First-principles data

Compound	Space group	Case	Functional	Remark	Result	lab value
CaYPd6 intermetallic	P4/mmm, #123	neutral V_Pd center (next to 8 Pd and 4 Y), 32-atom supercell, elemental reference states	r²SCAN+SOC	doubtful: it includes the strain energy of another functional's geometry	E_form 1.4 eV	-
magnesium indium nitride Mg6In2N	Fm-3m, #225	(1 1 1) surface, 5.1 Å thick film	HSE06	doubtful	near-Fermi-level density of states (DOS, window half-width ≈ 0.2 eV) 0.415 states/eV per atom	-
RuCo3Cu intermetallic	R3m, #160	-	BEEF-vdW	doubtful: it includes the strain energy of another functional's geometry	formation energy per atom 0.2 eV atom⁻¹	-
MgZr3 intermetallic	Pmmn, #59	-	EAM (force field)	-	bulk modulus B_0 110 GPa	-
La3In2Ga2 intermetallic	C2/m, #12	(0 1 0) surface, 10.4 Å thick film	PBEsol	-	workfunction 3.1 eV	-
Hf2SnSSe5	Cm, #8	-	r²SCAN+D3(BJ)	-	a 6.545 Å; unit-cell parameter b 11.27 Å; lattice parameter c 6.226 Å	-
strontium silver telluride SrAg2Te2	C2/c, #15	(1 1 0) surface, 9.7 Å thick film	optPBE-vdW	-	theoretical bandgap energy 1.1 eV	-
Ca4PdAu2Ag intermetallic	R-3m, #166	neutral V_Ag center, 32-atom supercell, elemental reference states	LDA	doubtful: it includes the strain energy of another functional's geometry	E_form 0.8 eV	-
MgZrPdZn intermetallic	F-43m, #216	-	PBEsol	-	theoretical bandgap energy 0.0 eV	-
vanadium silicide V5Si	Cmmm, #65	(1 0 0) surface, 8.1 Å thick film	r²SCAN+D3(BJ)	-	workfunction 4.9 eV	-
ordered GaTe0.5Se0.5	P63mc, #186	-	rev-vdW-DF2	-	m_h* (harmonic average over directions) 0.192 m_e	-
VRh3Ga2 intermetallic	P4/mmm, #123	(1 1 0) surface, 4.0 Å thick film	r²SCAN+SOC	-	theoretical bandgap energy 0.0 eV	-
MgPrPtIn3 intermetallic	Pmma, #51	-	MVS	-	net magnetization 0.4 μB per atom	-
Co3Cu2 intermetallic	Cm, #8	neutral N_i center, simulation box of 30 atoms	BEEF-vdW	-	near-Fermi-level density of states (DOS, window half-width ≈ 0.4 eV) 1.035 states/eV per atom; spin polarization near E_F -64.02 %; maximum spin magnetic moment on a single atom 1.697 Bohr magnetons	-
iron cobalt nickel boride FeCoNiB3	Cm, #8	-	N12	-	near-Fermi-level density of states (DOS, window half-width ≈ 0.4 eV) 0.498 states/eV per atom; spin polarization near E_F -6.39 %; maximum spin magnetic moment on a single atom 0.831 Bohr magnetons	-
GaAlBAs3 (0 1 0)	Cm, #8	7.5 Å thick film	WC	-	CBM depth below vacuum 4.3 eV	-
ZrMo4	-	(100) film, about 7 Å thick ({210} on the underlying cubic axes), with W for the outermost Mo	HSE12s+SOC	-	near-Fermi-level density of states (DOS, window half-width ≈ 0.2 eV) 0.696 states/eV per atom	-
Ga2SSe2	I41md, #109	neutral S_Se center, 50-atom supercell, elemental reference states	PBEsol	-	E_form -0.3 eV	-
In8N3P2As3	Pm, #6	neutral V_N center (site 2 of 3), simulation box of 32 atoms	HSE06	-	theoretical HOMO-LUMO gap 0.000 eV	-
V5Co intermetallic	Cmmm, #65	(0 1 0) surface, 6.1 Å thick film	r2SCAN	-	workfunction 4.9 eV	-
Sc3Sb2S (11-20)	P-3m1, #164	3.9 Å thick film	HSE06	-	workfunction 3.7 eV	-
SrAgSi	P63/mmc	Ca substituting for Sr, 1 in 8	r2SCAN	-	near-Fermi-level density of states (DOS, window half-width ≈ 0.4 eV) 0.669 states/eV per atom	-
titanium vanadium nitride TiV3N	P4/mmm, #123	-	PBEsol	doubtful: the cell and its end members may not have kept one structure	mixing enthalpy with respect to Pm-3m Ti4N and Pm-3m V4N -0.981 meV per atom	-
Sc4Zn3Al intermetallic	R-3m, #166	(11-20) surface, 9.4 Å thick film	PET-OMAD-S (machine-learned potential)	-	surface energy σ 1.3 J/m2	-
Nb2MoZn intermetallic	P4/mmm, #123	(1 1 0) surface, 4.6 Å thick film	TASK	-	near-Fermi-level density of states (DOS, window half-width ≈ 0.2 eV) 1.243 states/eV per atom	-
BaIrGeO6	P312, #149	-	HSE06	not the ground state	net magnetization 0.3 μB per atom	-
tantalum aluminum silicide TaAlSi	P3212, #153	(0001) surface, 11.2 Å thick film	r2SCAN	-	near-Fermi-level density of states (DOS, window half-width ≈ 0.2 eV) 0.459 states/eV per atom	-
palladium copper antimonide Pd5Cu2Sb	Fmmm, #69	neutral Sb_Cu center (site 1 of 2), simulation box of 32 atoms	PBEsol	-	near-Fermi-level density of states (DOS, window half-width ≈ 0.4 eV) 0.496 states/eV per atom	-
K2CO3	P21/c	neutral K vacancy (12-fold site), 24-atom cell	r2SCAN	-	net μ_spin per cell 1 Bohr magnetons; maximum spin magnetic moment on a single atom 0.092 Bohr magnetons	-
Hf2Zr2Al3 intermetallic	Cmmm, #65	neutral V_Hf center, simulation box of 28 atoms	r2SCAN	-	average outward displacement of the defect's nearest neighbors -0.017 Å; maximum change in position of a host atom 0.390 Å	-
zinc bismuth oxide ZnBi2O6	P-31m, #162	-	sX-LDA	-	theoretical min. direct gap 1.424 eV	ZnBi2O6 (P42/mnm): band gap 1.8 eV (approximate, n-type conducting)
lanthanum ruthenium germanide LaRu2Ge2	I4/mmm, #139	-	PBEsol	-	formation energy per atom -0.7 eV atom⁻¹	-